First-principles data

With RPBE//rev-vdW-DF2, we obtain for the reaction Hf(MeCp)(NH2)* → Hf(NH2)* + (MeCp)* on Hf/N-terminated HfN(100) (remark: this method puts whole depositions too far uphill) a reaction energy relative to isolated adsorbed species, without coadsorbate interactions of 1.66 eV.

Calculations on the reaction SiF3N(CH3)2* → SiF2N(CH3)2* + F* on Si-terminated HfSi(210) (axes b < c < a) with r²SCAN+rVV10//rev-vdW-DF2 (remark: not checked against measurements) yield a reaction energy relative to isolated adsorbed species, without coadsorbate interactions of -0.73 eV.

With r²SCAN on r²SCAN+rVV10 geometries, we obtain for the reaction Si-O + HBr → Si-Br + H-O of one molecule with one Si-O bond in a-MgSiO$_{3}$ (attack at Si with 4 O nearest neighbors, breaking a typical 1.73 Å bond to O, which has 2 Si and 1 Mg neighbors and bond angles of 120° and 132° with that bond) (remark: the same calculation in r2SCAN+rVV10 missed its lab check on reaction energies; a learned potential made the glass; other bonds change too; the search is unsure in glasses with a metal; the molecule falls apart with no barrier) an energy change on reaction, starting from the free gas and the gas-free glass (negative when favoured) of 1.76 eV.

With r²SCAN+rVV10//rev-vdW-DF2, we obtain for the reaction PF* → F* + P* on Al-terminated Ni2Al3(10-11) (remark: not checked against measurements) a reaction energy relative to isolated adsorbed species, without coadsorbate interactions of -2.53 eV.

Calculations on the dissociation of adsorbed SiH$_{2}$Br$_{2}$ to adsorbed SiH$_{2}$Br and Br on Sc/Si-terminated ScSi(010) (unit cell with c < a < b) with RPBE//rev-vdW-DF2 (remark: not checked against measurements; an adsorbate has partly split; a bond is so stretched that an adsorbate may be little more than its pieces) yield a reaction energy relative to isolated adsorbed species, without coadsorbate interactions of -0.75 eV.

With rev-vdW-DF2, we obtain for the reaction Al(CH3)3* → Al(CH3)2* + CH3* on Al/Ni-terminated NiAl(110) precovered with 2.4 dmap per nm² (1.64 nm² cell, dmap: 1-dimethylamino-2-propoxide) (remark: this method puts whole depositions too far uphill; the layer rearranges into a higher form than its reference, and a lower one may exist; the layer rearranges into a lower form than its reference; the layer has a lower arrangement that the search missed) a reaction energy relative to isolated adsorbed species, without coadsorbate interactions of -0.31 eV.

With r²SCAN+rVV10, we obtain for the reaction Si-O + H2S → Si-SH + H-O of one molecule with one Si-O bond in organosilicate glass (SiCOH) with one methyl group to three Si (modelled as Si30C10O55H30) (at one 1.6 Å bond picked as typical, with the attacked Si bonded to 4 O, and the leaving O to 2 Si at an angle of 145° to the bond) (remark: this method missed its lab check on reaction energies; the glass is a bond-switching model) an energy change on reaction, starting from the free gas and the gas-free glass (negative when favoured) of 1.23 eV.

With r²SCAN+rVV10//rev-vdW-DF2, we obtain for the elementary step PtF$_{2}$* + * → PtF* + F* on Pt(111) (remark: this method puts whole depositions too far uphill) a reaction energy relative to isolated adsorbed species, without coadsorbate interactions of 0.13 eV.

Calculations on CHCHCC* dissociation into C$_{2}$H$_{2}$* and C2* on the Co/Si-terminated CoSi$_{2}$(110) surface with rev-vdW-DF2 (remark: not checked against measurements) yield a reaction energy relative to isolated adsorbed species, without coadsorbate interactions of 0.22 eV.

Calculations on AlCl3F* dissociation to AlCl2F* + Cl* on the RuAl(110) surface exposing both Al and Ru with RPBE//rev-vdW-DF2 (remark: this method puts whole depositions too far uphill) yield a reaction energy relative to isolated adsorbed species, without coadsorbate interactions of -0.27 eV.

Calculations on the elementary step CCHCHCHC* + * → CHCHC* + CHC* on Ir(100) with optB88-vdW//rev-vdW-DF2 (remark: not checked against measurements) yield a reaction energy relative to isolated adsorbed species, without coadsorbate interactions of -0.02 eV.

With r²SCAN+rVV10, we obtain for the reaction SiH3* → SiH2* + H* (further dissociation; following SiH4 → SiH3* + H*; the grafted Si is bonded to three Co of the surface) on unpassivated Co(0001) surface (0.84 nm² supercell) (remark: not checked against measurements) a net energy change on reaction, ΔE of -0.08 eV and a best-site reaction energy to the product, among the sites sampled of -0.19 eV.

Calculations on the AlCl3* + CuI* → AlCl3I* + Cu* reaction on the θ phase of CuAl2, (101) surface, Al/Cu-terminated with optB88-vdW//rev-vdW-DF2 (remark: this method puts whole depositions too far uphill) yield a reaction energy relative to isolated adsorbed species, without coadsorbate interactions of 0.55 eV.

Calculations on the reaction SiH2I2* → SiHI2* + H* on Si-terminated tetragonal MoSi2(112) precovered with 5.6 I per nm² (1.24 nm² cell) with rev-vdW-DF2 (remark: not checked against measurements; the surface itself rearranges; the layer rearranges into a higher form than its reference, and a lower one may exist; the search may have missed a lower arrangement of the layer) yield a reaction energy relative to isolated adsorbed species, without coadsorbate interactions of 0.18 eV.

With rev-vdW-DF2, we obtain for the reaction Mo(NH)(CO)4* → Mo(NH)(CO)3* + CO* on Mo/N-terminated β-Mo2N(001) (remark: this method puts whole depositions too far uphill) a reaction energy relative to isolated adsorbed species, without coadsorbate interactions of -0.40 eV.

With r²SCAN+rVV10, we obtain for the reaction Si-O + HCl → Si-Cl + H-O of one molecule with one Si-O bond in borophosphosilicate glass with three B and two P to 14 Si (modelled as Si28B6P4O75) (mean over 3 typical bonds) (remark: this method missed its lab check on reaction energies; the glass is a bond-switching model; at some sites the attacked bond doesn't fully break) an energy change on reaction, starting from the free gas and the gas-free glass (negative when favoured) of 1.09 eV.

With r²SCAN on r²SCAN+rVV10 geometries, we obtain for the reaction Ta-O + HCl → Ta-Cl + H-O of one molecule with one Ta-O bond in amorphous Ta2O5 (at one 2.01 Å bond picked for a low transition state, with the attacked Ta bonded to 5 O, and the leaving O to 3 Ta at angles of 100° and 141° to the bond) (remark: the same calculation in r2SCAN+rVV10 missed its lab check on reaction energies; a learned potential made the glass; the search is unsure in glasses with a metal; the attacked bond doesn't fully break) an energy change on reaction, starting from the free gas and the gas-free glass (negative when favoured) of 0.47 eV.

With rev-vdW-DF2, we obtain for the cleavage of HCOOH* into CHOH* and O* on the (0001) face of ruthenium predosed with 1.9 chd per square nanometre (1.59 nm² cell, chd: 1,3-cyclohexadiene) (remark: not checked against measurements; an adsorbed state may be short-lived) a reaction energy relative to isolated adsorbed species, without coadsorbate interactions of -0.68 eV.

With rev-vdW-DF2//r²SCAN+rVV10, we obtain for the reaction SbH3(g) → SbH2* + H* (dissociative adsorption) at two top atoms that face each other across a trough (bare Si and bare Si) on Si(110) surface with all other surface sites capped by H (1.25 nm² supercell) (remark: not checked against measurements) a ΔE$_{rxn}$ from the separated reactants to the product of -2.66 eV.

Calculations on CH$_{2}$NH$_{2}$* dissociation to CH$_{2}$NH* and H* on NiSi(010) with mixed Ni/Si termination (indexed with b < a < c) with r²SCAN+rVV10//rev-vdW-DF2 (remark: not checked against measurements) yield a reaction energy relative to isolated adsorbed species, without coadsorbate interactions of -0.31 eV.

Calculations on the etch step (*NH)(*O)2SiF + HF(g) + NH3(g) → (*O)2SiF2···*NH2 + NH3(g) (HF adding across the Si-N back bond, with NH3 as the proton's relay; NH in place of one of the site's O neighbours) on α-cristobalite SiO2(101) with 4.9 single silanols per nm² (1.63 nm² cell) with RPBE//r²SCAN+rVV10 (remark: not checked against measurements) yield a ΔE$_{rxn}$ (separated reactants → separated products) of 0.01 eV, an energy of the adsorbed products relative to the separated reactants, before desorption of -0.21 eV and a desorption energy of the product molecule of 0.22 eV.

With RPBE//r²SCAN+rVV10, we obtain for the reaction SiH3* → SiH2* + H* (decomposition of an adsorbed fragment; the group's H moves to a surface Ge atom that is three or more bonds from its site, and its Si atom bonds to a surface Ge atom that is two bonds from its site) at the two atoms of one dimer (Ge-SiH3 and Ge-H) on otherwise clean Ge(001)-2x1 strained in plane by +1.5% (2.64 nm² supercell) (remark: not checked against measurements) a best-site reaction energy to the product, among the sites sampled of 0.08 eV.

With rev-vdW-DF2//r²SCAN+rVV10, we obtain for the reaction CBr4(g) → CBr3* + Br* (dissociative adsorption; CBr3 goes to the In atom and Br to the As atom) at two bonded surface atoms (bare In and bare As) on clean InAs (110) (1.57 nm² supercell) (remark: not checked against measurements; other bonds change too) a ΔE$_{rxn}$ from the separated reactants to the product of -0.71 eV.

With optB88-vdW//rev-vdW-DF2, we obtain for the reaction MoCp2* → Mo(Cp)* + (Cp)* on Si-terminated Mo5Si3(110) (remark: this method puts whole depositions too far uphill) a reaction energy relative to isolated adsorbed species, without coadsorbate interactions of -0.49 eV.